Simulation summary

r2SCAN with half a core hole run on amorphous InGaZnO_x (In/Ga/Zn molar ratio 2/2/1), O atom (of a hydroxyl; neighbours In at 2.22 Å (which has 5 O), In at 2.28 Å (6 O), In at 2.42 Å (5 O); H at 0.973 Å; 0.97 Å from the defect) at interstitial H (charge +1; as a hydroxyl; nearest metals In at 2.6 Å, In at 2.8 Å, In at 2.9 Å, In at 3.0 Å and Ga at 3.1 Å) (remark: such values missed their lab check; a learned potential made the glass) finished: shift of the onset of the O K-edge absorption (relative to the same atom without the defect) = 2.10 eV, shift of the centroid of the O K-edge absorption (relative to the same atom without the defect) = 1.30 eV
rev-vdW-DF2 on r2SCAN+rVV10 geometries run on phosphosilicate glass with one P to eight Si (modelled as Si32P4O74), reaction Si-O + HBr → Si-Br + H-O of one molecule with one Si-O bond, at one 1.63 Å bond picked for a low product, with the attacked Si bonded to 4 O, and the leaving O to 2 Si at an angle of 137° to the bond (remark: the same calculation in r2SCAN+rVV10 missed its lab check on reaction energies; the glass is a bond-switching model) finished: reaction energy (from the free gas and the empty glass, negative if favourable) = -0.09 eV
HSE06 hybrid DFT run on ferroelectric orthorhombic HfO2, oxygen divacancy, in its lowest form at each charge (remark: the pair may not be bound; the supercell may bias an open shell's anisotropy; a doubtful electronic state; a charge isn't stable at this strain; not checked against measurements) finished: transition level above the valence band top at -2% biaxial strain in the (001) plane (+2/+1) = 3.648 eV
transition-state theory on ωB97M-V//PBE0-D3(BJ) run on gas-phase reaction WCl6 + NH3 → WCl5(NH2) + HCl (remark: not checked against measurements; the barrier from the reactants' complex may be much higher) finished: log10 of the rate per molecule in s⁻¹ under 100 Pa of the co-reactant (200 °C) = -5.3, log10 of the rate per molecule in s⁻¹ under 100 Pa of the co-reactant (300 °C) = -3.8, log10 of the rate per molecule in s⁻¹ under 100 Pa of the co-reactant (400 °C) = -2.8
PBE0-D3(BJ)//ωB97X-D3(BJ) run on O-atom loss on electron ionization of gaseous SbOBr2 (products: SbBr2⁺ + O + 2 e⁻) (remark: not checked against measurements) finished: thermochemical threshold energy at 0 K = 10.99 eV
r2SCAN+rVV10 run on AlEt3 adsorbed on TiN(111), with a full layer of O in the places of the next N, and H on one O in three, coverage 1.08 per nm², intact (remark: an idealized termination) finished: net Bader charge on the adsorbate = 0.11 e, work function change on adsorption = 0.99 eV
PBE0-D4//rev-vdW-DF2 run on solid W(C16H20)(Me)2 (C16H20 has SMILES CC(C)(c1ccc[cH-]1)C(C)(C)c1ccc[cH-]1), molecular crystal, space group P21/c, 4 formula units per primitive cell (remark: the same calculation in rev-vdW-DF2 missed its lab check on differences between like compounds) finished: static sublimation energy (no vibrations) = 103.0 kJ/mol, sublimation enthalpy at 298 K (estimated as the static energy minus 2RT) = 98.0 kJ/mol, D4 dispersion part of the static sublimation energy = 114.7 kJ/mol
r2SCAN+rVV10 run on polar orthorhombic (Pca21) HfO2 with Mg on 3.12% of the cation sites and compensating vacancies on 1.56% of the O sites, (001) film at -3% biaxial strain, one quasi-random Hf31MgO63 cell, uniform polarization reversal with the polar and spacer layers swapping roles (remark: not checked against measurements) finished: switching barrier = 88.8 meV per formula unit, energy of the reversed state relative to the start, with the dopants left in place = 28.2 meV per formula unit, spontaneous polarization (half the charge switched along c) = 60.0 μC/cm²
r2SCAN with half a core hole run on amorphous indium zinc oxide with an atomic In:Zn ratio of 1:1, mean spectrum of 32 random O atoms, defect-free, 1 eV broadening, energy scale calibrated to ZnO's measured peak (remark: such values missed their lab check; a learned potential made the glass) finished: onset of the O K-edge absorption (where the cross-section reaches 0.25 Mb) = 531.34 eV, centroid of the O K-edge absorption (over 528 to 548 eV) = 538.44 eV, peak energy of the O K-edge absorption (1st of 2 peaks) = 533.8 eV, peak energy of the O K-edge absorption (2nd of 2 peaks) = 537.9 eV
transition-state theory on r2SCAN+rVV10 run on amorphous SiO2 surface bearing 4.1 OH groups per nm², reaction O-H* + Ru(acac)2(CO)2 → O-Ru(acac)(CO)2* + Hacac (Ru(acac)2(CO)2 = bis(acetylacetonato)dicarbonylruthenium) at a full inhibitor layer of acetic acid (bound by AcOH + OH* → C2H3O2* + H2O; 3.4 per nm²), 1.45 nm² cell, gas at 10 Pa (remark: not checked against measurements; crowded by its periodic images; from a constrained structure, not a true saddle; one patch of a glass that a learned potential made; other bonds change too; the slab has a lower form; with estimated vibrations) finished: log10 of the prefactor of the reaction from the adsorbed state in s⁻¹ (250 °C) = 10.7, log10 of the rate constant of the reaction from the adsorbed state in s⁻¹ (250 °C) = -10.5
r2SCAN+rVV10 run on tetragonal (P42/nmc) Hf0.5Zr0.5O2 with Si on 3.12% of the cation sites, stress-free, one quasi-random Zr16Hf15SiO64 cell finished: density = 8.123 g/cm³, effective polar phonon frequency = 194 cm-1
scalar-relativistic PBE0 run on isolated neutral Cs–Os diatomic system, lowest electronic state found, classical scattering by the repulsive part of the potential, by centre-of-mass energy (remark: not checked against measurements) finished: momentum-transfer cross section (at 100 eV) = 5.74 Å², momentum-transfer cross section (at 300 eV) = 3.81 Å², momentum-transfer cross section (at 1000 eV) = 2.22 Å², momentum-transfer cross section (at 3000 eV) = 1.25 Å²
a mean-field microkinetic model on r2SCAN+rVV10//rev-vdW-DF2 (worse than guessing on published processes) run on CoCl2(TMEDA)/Si2H6 thermal ALD process for CoSi on CoSi(100) with mixed Co/Si termination, doses: 10 Pa for 2 s then 100 Pa for 10 s, with 5 s purges, tmeda: tetramethylethylenediamine (remark: this model missed its lab check; growth from the precursor alone may be false; the precursor already loosens a ligand as it lands; the model has no sink for the precursor's carbon, so any that stays limits growth; some by-products' volatility is assumed; the slab's lower magnetic state isn't used; self-limited growth, off the film's composition) finished: net Co growth per cycle (200 °C) = 0.15 atoms/nm², net Si growth per cycle (200 °C) = 0.30 atoms/nm²
r2SCAN with semicore states run on amorphous gallium zinc oxide with an atomic Ga:Zn ratio of 5:1, O atom (bonded to 3 Ga at 1.83 to 1.95 Å), defect-free, quenched sample 2 (remark: such values missed their lab check; a learned potential made the glass) finished: quadrupole coupling C_Q of ¹⁷O = 4.42 MHz
PBE0-D3(BJ)/SMD//B3LYP-D4 with no outer waters run on aqueous conversion of [Pb(NH3)(OH)(H2O)2]⁺ (distorted seesaw, singlet) to [Pb(NH3)(OH)]⁺ (bent, singlet), balanced by liquid water (remark: not checked against measurements) finished: standard Gibbs energy change at 25 °C = 7.4 kJ/mol
RPBE on r2SCAN geometries run on Ru (space group Fm-3m), Sn on Ru's site at the coherent twin boundary on (111) (remark: not checked against measurements; the reference site may not be converged) finished: segregation energy (on the site nearest the fault plane, negative if bound) = 0.386 eV, segregation energy (on the lowest site near the fault, negative if bound) = -0.040 eV
r2SCAN meta-GGA run on a-InGaZnO4 model prepared by cooling at 3 K/ps, In atom (bonded to 5 O; 3.34 Å from the defect) at interstitial H (charge -1; as H on metal; nearest metals Ga at 1.7 Å, Zn at 1.8 Å, Ga at 2.5 Å, In at 2.9 Å and In at 3.2 Å) (remark: not checked against measurements; a learned potential made the glass; usually not the lowest form at this charge; without the cell's charged background, about 0.2 eV higher per unit of positive charge; with the core hole its sign may differ) finished: initial-state In 1s binding-energy shift (relative to its element's mean in the defect-free film) = 0.00 eV, initial-state In 1s binding-energy shift (relative to the same atom without the defect) = -0.04 eV
B2GP-PLYP-D3(BJ)//ωB97X-D3(BJ) run on gas-phase ion-pair formation e⁻ + AlMe(tBu) → AlMe⁺ + tBu⁻ + e⁻ (remark: not checked against measurements) finished: thermochemical threshold energy at 0 K = 9.15 eV
HSE06 on r2SCAN+rVV10 geometries run on wz-Al0.83Sc0.17N with a cation-site Gd concentration of 2.08%, stress-free, one quasi-random Al39Sc8GdN48 cell, uniform polarization reversal through the layered hexagonal structure (remark: not checked against measurements) finished: switching barrier = 154.0 meV per formula unit
PBE0-D3(BJ)/SMD//B3LYP-D4 run on the aqueous cleavage of the Si-N bond of SiF3-NHSiH3 (a cluster model of silicon nitride) by HF with H3O⁺, 3 further explicit waters, etchant at 1 mol/L, its parts already together, associative path (remark: this method missed its lab check; the change with temperature is unreliable; rough, as its top isn't a saddle; ωB97M-V's Si-N barriers are far below those from measured etch rates) finished: log10 of the Eyring rate per bond in s⁻¹ (80 °C, 1 mol/L of preassociated etchant) = 5.2
PBE0-D3(BJ)//ωB97X-D3(BJ) run on gaseous AlMeI2, name: diiodo(methyl)aluminium (remark: not checked against measurements) finished: adiabatic electron affinity = 1.29 eV, anion vertical detachment energy = 2.22 eV
PBE0-D3(BJ)/SMD//B3LYP-D4 run on HF pathway for Si–O cleavage of the SiO_xN_y model cluster Si(NH2)3-OSiH3 in water, 3 further explicit waters, etchant at 1 mol/L, an alternative to the lowest path found, associative path (remark: this method missed its lab check) finished: Gibbs energy barrier at 25 °C (largest rise from the reactants or any minimum reached first) = 78.9 kJ/mol
PBE0-D3(BJ)//ωB97X-D3(BJ) run on the reactant complex of the gas-phase reaction Si(OCH3)3(CH2CH2CH3) + cyclo[NHSiH2NHSiH2] → Si(OCH3)2(CH2CH2CH3)(cyclo[NSiH2NHSiH2]) + CH3OH, singlet; second reactant: a molecular model of a silazane ring of two Si; surface modeled: silicon nitride (remark: not checked against measurements; a structure keeps a stray imaginary mode) finished: enthalpy at 298 K relative to the separated reactants = -29.8 kJ/mol
r2SCAN-D4/SMD//B3LYP-D4 run on Si–Ge oxidation by H2O2(aq) in SiGe modeled as the SiH2(OH)-Ge(GeH3)3 cluster, 3 further explicit waters, etchant at 1 mol/L, multistep oxidation (remark: this method missed its lab check; the change with temperature is unreliable; ωB97M-V's barriers for Ge and SiGe are far above those from measured etch rates) finished: log10 of the Eyring rate per bond in s⁻¹ (80 °C, 1 mol/L of etchant) = 1.7
a collision-limit estimate on CCSD(T)//PBE0-D3(BJ) run on the gas-phase reaction Mg(acac)2 → Mg(acac) + acac, acac: acetylacetonato (remark: not checked against measurements) finished: log10 of an upper bound on the high-pressure rate constant in s⁻¹ (200 °C) = -37.0, log10 of an upper bound on the high-pressure rate constant in s⁻¹ (300 °C) = -26.9, log10 of an upper bound on the high-pressure rate constant in s⁻¹ (400 °C) = -19.7
HSE06 + transition-state theory with r2SCAN prefactors run on H at an interstitial site in amorphous Ga-Zn oxide (Ga:Zn = 1:1 at. ratio), mean over samples (remark: a learned potential made the glass; the activation energy is too high, to judge by measurements) finished: log10 of the defect's diffusivity in cm²/s (at 100 °C, Fermi level at the conduction band minimum, with trapping at charge -1) = -17.4, log10 of the defect's diffusivity in cm²/s (at 200 °C, Fermi level at the conduction band minimum, with trapping at charge -1) = -14.0, log10 of the defect's diffusivity in cm²/s (at 300 °C, Fermi level at the conduction band minimum, with trapping at charge -1) = -11.8, log10 of the defect's diffusivity in cm²/s (at 400 °C, Fermi level at the conduction band minimum, with trapping at charge -1) = -10.3
LAK + Boltzmann transport run on fcc Rh(111) under a thin melt-quenched Ru layer, layer of 32 atoms per nm², mean of 2 samples, 100 Å² surface cell (remark: the same calculation in r2SCAN missed its lab check; a learned potential made the layer; so thin a layer can crystallize, which makes the result depend on the cell) finished: diffuseness 1 - p of electron scattering (share of drift momentum lost, 0 if specular) = 0.582, added resistivity times thickness per surface of a thick film = 3.01 μΩ cm nm
PBE0-D3(BJ)//ωB97X-D3(BJ) run on process IrCl(PF3)(g) + e⁻ → Ir(PF3)(g) + Cl⁺(g) + 2e⁻ (remark: not checked against measurements) finished: thermochemical threshold energy at 0 K = 16.45 eV
r2SCAN meta-GGA run on amorphous InGaZnO_x (In/Ga/Zn molar ratio 10/1/1), O atom (bonded to 4 In; to 3 In without the defect; 2.72 Å from the defect) at an O vacancy holding two H (charge +2; as one H on metal and a hydroxyl; the missing O was bonded to 3 In and 1 Zn; nearest metals In at 1.9 Å, In at 2.3 Å, Zn at 2.6 Å, In at 2.8 Å and In at 3.4 Å) (remark: such values missed their lab check; a learned potential made the glass) finished: quadrupole coupling C_Q of ¹⁷O = -2.32 MHz, field-gradient asymmetry η = 0.85
r2SCAN-D4//ωB97X-D3(BJ) run on process GeCl3(NC4H8)(g) + e⁻ → GeCl2(NC4H8)(g) + Cl⁺(g) + 2e⁻, ligand: pyrrolidino (remark: not checked against measurements) finished: thermochemical threshold energy at 0 K = 16.69 eV
optB88-vdW//rev-vdW-DF2 run on α-V2O5 (space group Pmmn) (remark: not checked against measurements; has imaginary modes) finished: harmonic enthalpy of formation at 298 K (from solid V and O2 gas at 1 bar) = -2.464 eV/atom
r2SCAN+rVV10 run on hydroxylated α-Al2O3(1-102), with 4.1 terminal OH and 4.1 bridging OH per nm², reaction O-H* + HfCl4 → O-HfCl3* + HCl (first ligand exchange), 1.22 nm² cell (remark: this method missed its lab check on barriers) finished: activation barrier (from an intermediate) = 1.70 eV, transition-state energy (relative to the separated reactants) = -2.09 eV, reverse barrier (from an intermediate) = 1.69 eV, overall barrier (largest rise from any state to a later one, desorption included) = 1.89 eV